Compound, System, Method, Remark, Result
uncovered rutile TiO2(110), "reaction NH3 → NH2* + H* (dissociative adsorption), 1.15 nm² surface cell", r2SCAN+rVV10, sensitive to the slab's thickness, zero-point energy correction to the activation energy from the adsorbed state -0.13 eV; zero-point energy correction to the transition-state energy relative to the separated reactants -0.01 eV; ZPE contribution to the adsorption energy of the precursor state before reaction 0.12 eV; zero-point energy correction to the reaction energy from the separated reactants to the product 0.03 eV
F-covered Nb(110) (3.3 F atoms per nm² on the terrace), "etch step *NbF + *F → NbF2(g) (the Nb is an adatom, and takes F from the terrace), 1.23 nm² surface cell", r2SCAN+rVV10, -, ZPVE correction to the reaction barrier -0.02 eV
"F-saturated 4H-SiC(000-1), where each top C atom holds one F", "etch step F(g) → F (on its neighbour Si), with the surface's C-Si parted (the first reaction of F• near the C-Si back bond of (*Si)3CF), 0.98 nm² surface cell", r2SCAN+rVV10, on the hexagonally stacked one of this polytype's two terraces, "zero-point correction to the activation barrier from the adsorbed state -0.01 eV; zero-point energy correction to the transition-state energy, relative to the separated reactants 0.00 eV; zero-point energy contribution to the adsorption energy prior to reaction 0.01 eV; zero-point energy correction to the reaction energy, from separated reactants to product 0.04 eV"
LaF3(0001), "ligand transfer F* + BF2Cl → Cl* + BF3, which hands Cl to a top La atom (originally bonded to 9 F), 1.33 nm² surface cell", r2SCAN+rVV10, -, "zero-point correction to the activation barrier from the adsorbed state 0.00 eV; zero-point energy correction to the transition-state energy, relative to the separated reactants 0.04 eV; zero-point energy contribution to the adsorption energy prior to reaction 0.04 eV; ZPE(separated products) − ZPE(separated reactants) 0.03 eV"
(0001) surface of β-Si3N4 terminated by NH2 (6.0 nm⁻²) and NH (6.0 nm⁻²), "etch step (*N)2SnF2 + HF(g) + H2O(g) → (*N)SnF3···*NH + H2O(g) (HF adding across the Sn-N back bond, with H2O as the proton's relay; once the site has reacted with 1 HF; Sn in place of the reacting Si atom; the site also has a dative bond to *NH2), 1.50 nm² surface cell", r2SCAN+rVV10, a proton is already shared or passed in the adsorbed state, ZPE correction to the activation energy from the adsorbed state -0.06 eV; ΔZPE for co-adsorption of both molecules prior to reaction 0.15 eV
otherwise uncovered AlN(11-20), "reaction C2H5* + H* → C2H6(g) (recombinative desorption) at two bonded surface atoms (Al-C2H5 and N-H), 1.07 nm² supercell", r2SCAN+rVV10, -, "zero-point vibrational energy correction to the activation barrier -0.10 eV; zero-point contribution to the reaction energy, products at infinite separation 0.00 eV"
α-cristobalite SiO2(101) with 4.9 single silanols per nm², "reaction O-Co(acac)2* + H2O → O-Co(OH)(acac)* + Hacac (co-reactant's ligand exchange; following O-H* + Co(acac)3 → O-Co(acac)2* + Hacac; the grafted Co is bonded to one O and one OH of the surface), 1.63 nm² cell", r2SCAN+rVV10, -, zero-point energy correction to the activation energy from the adsorbed state -0.06 eV
dimerized Si0.5Ge0.5(100)-(2×1) with all dimer atoms singly capped by hydrogen, "etch step (*Ge)(*Si)Ge(OH)2 + H2O(g) + H2O(g) → (*Ge)Ge(OH)3 + *SiH + H2O(g) (H2O breaking the Ge-Si back bond, with a second H2O as the proton's relay; once the site has reacted with 1 H2O), the Ge atom with initial neighbours O 1.79 Å, O 1.80 Å, Si 2.40 Å, Ge 2.44 Å, cleaving its 2.40 Å bond, 1.22 nm² slab cell", r2SCAN+rVV10, one random arrangement of the alloy, "ZPE correction to the activation energy from the adsorbed state -0.15 eV; ZPE correction to the transition-state energy relative to the separated reactants 0.06 eV; ΔZPE for co-adsorption of both molecules prior to reaction 0.21 eV; zero-point vibrational energy (ZPVE) correction to the reaction energy, with reactants and products at infinite separation 0.00 eV"
"hydroxyl-terminated α-Al2O3(0001), 15.3 bridging OH per nm²", "reaction O-AlMeCl* + O3 → O-AlCl(CH2-OOOH)* (oxidant's insertion; following O-H* + AlMe2Cl → O-AlMeCl* + CH4; the grafted Al is bonded to one O and two OH of the surface), 1.37 nm² surface cell", r2SCAN+rVV10, -, zero-point energy correction to the activation energy from the adsorbed state -0.15 eV; zero-point energy correction to the transition-state energy relative to the separated reactants -0.11 eV; ZPE contribution to the adsorption energy of the precursor state before reaction 0.04 eV; zero-point energy correction to the reaction energy from the separated reactants to the product 0.16 eV
(01-12) surface of α-AlF3 at its pentacoordinate site, "ligand transfer F* + SiCl(CH3)3 → Cl* + SiF(CH3)3, which hands Cl to a top Al atom (originally bonded to 5 F), 1.92 nm² surface cell", r2SCAN+rVV10, -, "zero-point correction to the activation barrier from the adsorbed state -0.02 eV; zero-point energy correction to the transition-state energy, relative to the separated reactants -0.01 eV; zero-point energy contribution to the adsorption energy prior to reaction 0 eV"
otherwise clean InP(110), "reaction CH3* + H* → CH4(g) (recombinative desorption) at two top atoms that face each other across a trough (In-CH3 and P-H), 1.47 nm² cell", r2SCAN+rVV10, -, "ZPE correction to E_a -0.07 eV; ΔE_ZPE of the reaction, with the products at infinite separation 0.04 eV"
"hydroxylated HfO2(-111) of the monoclinic phase, with 2.3 terminal and 2.3 bridging OH groups and 2.3 H2O per nm²", "reaction O-H* + TiCl4 → O-TiCl3* + HCl (first ligand exchange), 1.31 nm² supercell", r2SCAN+rVV10, other bonds change too, "zero-point energy correction to the activation barrier from the adsorbed state -0.06 eV; zero-point energy correction to the transition-state energy relative to the separated reactants -0.02 eV; ΔE_ZPE of reaction, separated products minus separated reactants -0.11 eV"